First-principles data

W_In with added H near the a-Al$_{2}$O$_{3}$/a-In$_{3}$GaZn$_{2}$O$_{8}$ interface, in the amorphous In$_{3}$GaZn$_{2}$O$_{8}$, 6.5 Å away from interface 1; HISS (remark: one site in one model; the glass itself may hold the carrier; the same calculation in HSE06 missed its lab check); thermodynamic transition level ε(+4/+3) relative to the valence band maximum of amorphous In$_{3}$GaZn$_{2}$O$_{8}$: 2.20 eV
an O vacancy with added H near the interface of amorphous HfO2 on amorphous In3GaZn2O8, 2.9 Å into the amorphous In3GaZn2O8 from interface 1; HISS (remark: one site in one model; the glass itself may hold the carrier; the passivant doesn't stay bonded at the defect; includes a wider rearrangement of the stack; its depth differs with its charge; the same calculation in HSE06 missed its lab check); thermodynamic transition level ε(+3/+1) relative to the valence band maximum of amorphous In$_{3}$GaZn$_{2}$O$_{8}$: 2.92 eV